DFT results

intermetallic AgSn (No. 65) | GGA-PBEsol | cell volume per atom: 23.2 Å3/atom